Simulation summary

With HSE12s, we obtain for the (1 0 0) surface plane of Ga2MgSrZn (I-4m2) (8.7 Å thin film) an average DOS within approximately ±0.2 eV of the Fermi level of 0.441 states/eV per atom. Calculations on Ga substituting for B in a sheet of BSe (1 in 32) with HSE06 yield a calculated widest gap in the density of states around E_F of 3.699 eV and a calculated E_LUMO − E_HOMO of 3.699 eV. With MACE-MPA-0 (machine-learned potential), we obtain for MoCo5 (P-62m) an elastic constant C44 of 84.25 GPa, a Poisson's ratio (Voigt–Reuss–Hill average) of 0.301, a polycrystalline longitudinal sound velocity of 6.014 km/s, a transverse wave speed c_T in a polycrystalline solid of 3.210 km/s and a θ_D from the mean sound velocity of 473.8 K. With r²SCAN+SOC, we obtain for Hf at the Ta position (13-fold site) in MnTa3 (P4/mmm) (substituted fraction x = 1/24) (remark: doubtful: it includes the strain energy of another functional's geometry) a substitutional energy of 0.3 eV. Calculations on a freestanding sheet of Mo3NbS8 with rMS-RPBEl yield an average DOS within approximately ±0.4 eV of the Fermi level of 0.308 states/eV per atom. Calculations on MoSe3TaTe (Pmm2) with r2SCAN (remark: doubtful: the cell's symmetry or starting geometry may have kept it from a lower structure) yield an average DOS within approximately ±0.4 eV of the Fermi level of 0.567 states/eV per atom. Calculations on a neutral Ni vacancy (site 1 of 3) in Co4Fe3Ni5 (P2/m) (24-atom supercell) with BEEF-vdW yield an average DOS within approximately ±0.4 eV of the Fermi level of 0.858 states/eV per atom, a near-E_F spin polarization of -55.90 %, a cell spin magnetic moment of 34.59 μB and a largest on-site spin moment of 2.768 μB. Calculations on Ta4Nb5 (P-3m1) with r2SCAN yield a unit cell dimension a of 4.677 Å, a unit-cell parameter c of 8.558 Å, a density of 12.17 g/cm^3, a ⟨d_NN⟩ of 2.838 Å and a shortest interatomic distance of 2.835 Å. Calculations on Co2FeGa2Ir2Mn (P-4m2) with r2SCAN yield an average DOS within approximately ±0.4 eV of the Fermi level of 0.414 states/eV per atom, a near-E_F spin polarization of 10.66 % and a largest on-site spin moment of 3.467 μB. With rVV10, we obtain for a freestanding sheet of ordered InSe0.5S0.5 (Imm2) (1L nanosheet) an energy of cleavage of 0.3 J m⁻². With PBEsol, we obtain for In2GaAsSb2 (I-4m2) an isotropic shear modulus μ (Hill approximation) of 24.88 GPa, an aggregate Young's modulus Y (VRH) of 63.87 GPa, an elastic constant C11 of 86.25 GPa, an elastic constant C12 of 23.37 GPa, an elastic constant C13 of 37.84 GPa and an elastic constant C33 of 72.46 GPa. With PET-OMAD-S (machine-learned potential), we obtain for ordered WSi1.5Ge0.5 (Amm2) a formation energy of -0.1 eV atom⁻¹.